| crystal | space group | case | method | remark | result |
|---|---|---|---|---|---|
| MoN | Pnma | Bi migration by the vacancy mechanism, on Mo's site, paired with a vacancy of Mo, axes b < c < a | r2SCAN meta-GGA | not checked against measurements; the perfect host can distort, which makes this less sure; a structure wasn't relaxed in its final electronic state; activation energies built on it missed their lab check | migration energy along [010] 3.09 eV; E_m (3D), upper bound 3.89 eV; highest saddle-point energy for solute jumps, relative to the most stable solute–vacancy pair 0.45 eV |
| IrAl | Pm-3m | Pt migration by the vacancy mechanism, on Ir's site, paired with a vacancy of Ir | r2SCAN meta-GGA | not checked against measurements; the ideal crystal is unstable in this method; an upper bound; activation energies built on it missed their lab check | migration energy for three-dimensional diffusion 4.98 eV; highest saddle-point energy for solute jumps, relative to the most stable solute–vacancy pair 3.78 eV |
| Ni2Al3 | P-3m1 | vacancy-mediated migration of La, on the Al sublattice, in a pair with one Al vacancy | r2SCAN meta-GGA | not checked against measurements; activation energies built on it missed their lab check | migration energy in the (001) plane 2.97 eV; E_m (3D), upper bound 3.78 eV; highest saddle-point energy for solute jumps, relative to the most stable solute–vacancy pair 2.97 eV |
| Ir | Fm-3m | vacancy-mediated migration of Os, on the Ir sublattice, in a pair with one Ir vacancy | RPBE on r²SCAN geometries | not checked against measurements | migration energy for three-dimensional diffusion 3.00 eV; highest saddle-point energy for solute jumps, relative to the most stable solute–vacancy pair 3.00 eV; solute–vacancy binding energy (positive = attractive) 0.00 eV |
| fluorite CaF2 | - | Ni interstitial migration, path: the lowest for long-range travel, charge 0 | r2SCAN meta-GGA | not checked against measurements | migration energy 0.60 eV; pressure derivative of the migration barrier, dE_m/dP -9.1 Å^3; dE_m/dε for in-plane biaxial strain, (001) plane (ε > 0 in tension, min. over orientations) 51 meV/%; highest slope of migration energy vs. tensile biaxial strain in the (001) plane among hop orientations 118 meV/%; lower limit over orientations of the slope of hopping barrier versus tensile strain, uniaxial loading along [110] 14 meV/%; max. dE_m/dε over orientations (uniaxial stress ∥ [110], tensile ε > 0) 48 meV/% |
| migration of interstitial F along the Σ3 (111) symmetric tilt grain boundary about [1-10] in CsCl-structured RuAl | - | - | RPBE | not checked against measurements | migration barrier along [1-10] 1.48 eV; migration barrier along [11-2] 1.48 eV; lowest-direction migration energy relative to bulk 1.38 eV; migration barrier in the easiest direction minus the bulk's, plus the segregation energy -1.04 eV |
| NbN | P-6m2 | vacancy-mediated migration of Fe, on the Nb sublattice, in a pair with one Nb vacancy | PBEsol on r²SCAN geometries | not checked against measurements; activation energies built on it missed their lab check | migration energy in the (001) plane 2.50 eV; E_m (3D), upper bound 3.52 eV; highest saddle-point energy for solute jumps, relative to the most stable solute–vacancy pair 1.60 eV |
| WSi2 | I4/mmm | Zr migration by the vacancy mechanism, on W's site, paired with a vacancy of W | PBEsol on r²SCAN geometries | not checked against measurements; an upper bound; activation energies built on it missed their lab check | migration energy in the (001) plane 6.78 eV; E_m (3D), upper bound 9.63 eV; highest saddle-point energy for solute jumps, relative to the most stable solute–vacancy pair 4.70 eV |
| 3C-SiC | - | Co interstitial migration, path: the lowest for long-range travel, charge +1 | r2SCAN meta-GGA | not checked against measurements | migration energy 2.22 eV; pressure derivative of the migration barrier, dE_m/dP 3.8 Å^3; dE_m/dε for in-plane biaxial strain, (001) plane (ε > 0 in tension, min. over orientations) -102 meV/%; highest slope of migration energy vs. tensile biaxial strain in the (001) plane among hop orientations -39 meV/%; lower limit over orientations of the slope of hopping barrier versus tensile strain, uniaxial loading along [110] -125 meV/%; max. dE_m/dε over orientations (uniaxial stress ∥ [110], tensile ε > 0) 45 meV/% |
| diffusion of the pair of substitutional O and a vacancy on N sites along the Σ3 (112)[1-10] symmetric tilt grain boundary in rock-salt TiN | - | - | RPBE | not checked against measurements | migration barrier along [1-10] 2.33 eV; migration barrier along [11-1] 3.35 eV; lowest-direction migration energy relative to bulk -0.68 eV; migration barrier in the easiest direction minus the bulk's, plus the segregation energy -1.65 eV |
| rhombohedral LaAlO3 | R-3c | Br interstitial migration, path: the lowest for long-range travel, charge +1 | r2SCAN meta-GGA | an unconfirmed saddle; not checked against measurements | migration energy 1.57 eV |
| BN | F-43m | Mo interstitial migration, path: the lowest for long-range travel, charge +2 | HSE06 hybrid DFT | not checked against measurements | migration energy 1.60 eV |